{"formula": "K₃Tl₂AgBr₆", "sg": "C2/m, No. 12", "xc": "r2SCAN+rVV10", "3p-projected electron count per K site in the occupied bands": 6.0, "potassium 3p band centre (filled states only, valence band top at zero) [eV]": -12.40, "6s-projected electron count per Tl site in the occupied bands": 1.9, "thallium 6s band centre (filled states only, valence band top at zero) [eV]": -3.30, "6p-projected electron count per Tl site in the occupied bands": 0.9, "4d-projected electron count per Ag site in the occupied bands": 10}
{"formula": "Mg₂MnGaN₄", "sg": "Pmn2₁, No. 31", "xc": "r2SCAN + spin-orbit coupling", "magnetization due to electron spin [T]": 0.25}
{"formula": "Cs₂LiNpBr₆", "sg": "Fm3̄m, No. 225", "xc": "r2SCAN+U", "local magnetic moment on Np [μ_B]": 3.76}
{"formula": "Ti3CSbN", "sg": "P-3m1", "xc": "r2SCAN", "5p-projected electron count per Sb site in the occupied bands": 3.4, "centre of gravity of the occupied Sb 5p states with respect to the Fermi energy [eV]": -4.20, "2p-projected electron count per N site in the occupied bands": 4.2, "centre of gravity of the occupied N 2p states with respect to the Fermi energy [eV]": -5.59}
{"formula": "AgPd₂AuF₈", "sg": "P1̄, No. 2", "xc": "r2SCAN+rVV10", "11 component of the elastic stiffness tensor in Voigt notation [GPa]": 75.0, "12 component of the elastic stiffness tensor in Voigt notation [GPa]": 55.5, "13 component of the elastic stiffness tensor in Voigt notation [GPa]": 57.5, "22 component of the elastic stiffness tensor in Voigt notation [GPa]": 85.1, "23 component of the elastic stiffness tensor in Voigt notation [GPa]": 56.0, "33 component of the elastic stiffness tensor in Voigt notation [GPa]": 78.0}
{"formula": "VMoMn₄", "sg": "C2, No. 5", "xc": "r2SCAN", "46 component of the elastic stiffness tensor in Voigt notation [GPa]": -1.3}
{"formula": "Mo₃Al₄Ge₂", "sg": "C2, No. 5", "xc": "r2SCAN", "density of states at the Fermi energy [per eV per atom]": 0.33}
{"formula": "Hf₅Fe₄Zn", "sg": "P4/mmm, No. 123", "xc": "r2SCAN", "principal EFG component Vzz at the Zn site [×10²¹ V/m²]": 0.30, "asymmetry parameter η of the Zn EFG tensor": 0.00, "Zn quadrupolar coupling magnitude [MHz]": 0.884, "highest nuclear quadrupole resonance frequency of zinc [MHz]": 0.265}
{"formula": "Ca₂LaCu₂Zn₂Si₄", "sg": "Immm, No. 71", "xc": "r2SCAN", "ΔHf [eV per atom]": -0.5}
{"formula": "BaCuZn2", "sg": "R-3m", "xc": "r2SCAN", "dip position in the reflection spectrum [nm]": 420, "dip reflectivity R_dip [%]": 27}
{"formula": "FrSrAs", "sg": "P4/nmm, No. 129", "xc": "HSE06", "calculated Eg (direct) [eV]": 1.52, "bandgap calculated with spin–orbit coupling (SOC) [eV]": 1.32, "calculated spin-orbit-corrected direct band-gap energy [eV]": 1.44}
{"formula": "Rh₇Zn", "sg": "Fm3̄m, No. 225", "xc": "r2SCAN", "principal EFG component Vzz at the Zn site [×10²¹ V/m²]": 0.00}